Simulation summary

Calculations on delta-WN (11-20) (5.7 Å thin film) with PW91 (remark: doubtful) yield a DOS within ~0.2 eV of E$_F$ of 0.355 states/eV per atom.

Calculations on a nanosheet of tetragonal FeSe in P4/nmm, no. 129 (thickness of 3 layers) with r2SCAN meta-GGA (remark: doubtful) yield a DOS within ~0.2 eV of E$_F$ of 0.713 states/eV per atom.

With DFT (PBE), we obtain for orthorhombic GaAu in Pnma, no. 62 a DOS within ~0.2 eV of E$_F$ of 0.264 states/eV per atom.

Calculations on MnP-type WP (100) (8.5 Å thin film) with DFT (PBEsol) yield a DOS within ~0.2 eV of E$_F$ of 0.539 states/eV per atom.

With WC, we obtain for the (111) surface of Cr in Im-3m (11.4 Å film) a DOS within ~0.2 eV of E$_F$ of 1.030 states/eV per atom.

With PW91, we obtain for a thin film exposing the (0001) face of Co$_2$Fe (slab thickness ca. 12 Å, Miller indices {111} in the underlying cubic lattice, Pt substitution at the outermost Co positions) a DOS within ~0.2 eV of E$_F$ of 0.716 states/eV per atom, a DOS spin polarization near E$_F$ of -54.20 % and a max. atomic spin moment m$_s$ of 2.706 μB.

Calculations on orthorhombic NbTiGe$_2$Si$_2$ in F222, no. 22 with rev-vdW-DF2 yield a DOS within ~0.2 eV of E$_F$ of 0.276 states/eV per atom.

Calculations on a (110) film of Hf2Au (about 9 Å thick, with Cd for the outermost Au) with DFT (PBE) yield a DOS within ~0.2 eV of E$_F$ of 1.268 states/eV per atom.

With DFT-LDA, we obtain for orthorhombic MoW$_2$ (001) in Fmmm, no. 69 (13.4 Å thin film) a DOS within ~0.2 eV of E$_F$ of 0.634 states/eV per atom.

With RPBE, we obtain for osbornite (TiN) a DOS within ~0.2 eV of E$_F$ of 0.425 states/eV per atom and an average electron speed at the Fermi level of 7.028 10⁵ m/s.

With DFT (PBE), we obtain for the (010) surface of PtPdSi2 in Pmc21 (12.0 Å film) a DOS within ~0.2 eV of E$_F$ of 0.470 states/eV per atom.

Calculations on tetragonal NiCoZrSi$_2$ (100) in I-4m2, no. 119 (5.6 Å thin film) with DFT-LDA yield a DOS within ~0.2 eV of E$_F$ of 0.995 states/eV per atom, a DOS spin polarization near E$_F$ of -2.20 % and a max. atomic spin moment m$_s$ of 0.109 μB.

With DFT-LDA, we obtain for the (110) surface of InSn in P4/mmm (11.7 Å film) a DOS within ~0.2 eV of E$_F$ of 0.507 states/eV per atom.

With RPBE, we obtain for WC-type NbN (11-20) (11.8 Å thin film) a DOS within ~0.2 eV of E$_F$ of 0.423 states/eV per atom.

With rev-vdW-DF2, we obtain for a nanosheet of brucite-type H$_2$CoO$_2$ (thickness of 2 layers) a DOS within ~0.2 eV of E$_F$ of 0.884 states/eV per atom, a DOS spin polarization near E$_F$ of -99.85 % and a max. atomic spin moment m$_s$ of 2.608 μB.

Calculations on tetragonal LaSbTe (100) in P4/nmm, no. 129 (6.5 Å thin film) with DFT (PBE) yield a DOS within ~0.2 eV of E$_F$ of 0.765 states/eV per atom.